Computed values

Formula & Symmetry & Case & Theory & Remark & E_surf [J m-2] \\
\hline
Sc6SiSe5 & C2/m & (10-1) surface & r2SCAN & - & 0.62 \\
monoclinic TaLa2SrS6Cl (10-1) & P21, No. 4 & - & r2SCAN & - & 0.34 \\
tetragonal Al3BaLiN4 (100) & I41/a, No. 88 & - & r²SCAN+rVV10 & may be polar & 2.43 \\
Ba3Ca3CuSb2 & P-62m & (0001) surface & r2SCAN & - & 0.55 \\
orthorhombic Zr2In2CdS8 (110) & Imm2, No. 44 & - & r2SCAN & - & 0.31 \\
orthorhombic Pb3O4 (120) & Pbam, No. 55 & - & r2SCAN & - & 0.36 \\
rhombohedral La3AsSe3 (13-41) & R3c, No. 161 & - & r2SCAN & - & 0.83 \\
orthorhombic Sc4YCaO8 (011) & Pmn21, No. 31 & - & r2SCAN & - & 1.34 \\
tetragonal AlCuPt2 (111) & I4/mmm, No. 139 & - & r²SCAN+rVV10 & - & 2.29 \\
tetragonal Mg2ScSi2 (212) & P4/mbm, No. 127 & - & r2SCAN & - & 1.05 \\
MgCu2-type W2Zr (331) & - & - & r2SCAN & - & 3.26 \\
Hf3Sn2O8 & P21/c & (100) surface & r2SCAN & - & 0.10 \\
trigonal Cu2Se (0001) & P-3m1, No. 164 & - & r2SCAN & - & 0.06 \\
monoclinic ScGdRb2O4 (10-1) & P2/m, No. 10 & - & r²SCAN+rVV10 & - & 0.68 \\
triclinic Ag4AuRu3S8O32 (101) & P-1, No. 2 & - & r2SCAN & - & 0.44 \\
tetragonal HfBa3O5 (210) & P4/mmm, No. 123 & - & r2SCAN & - & 0.94 \\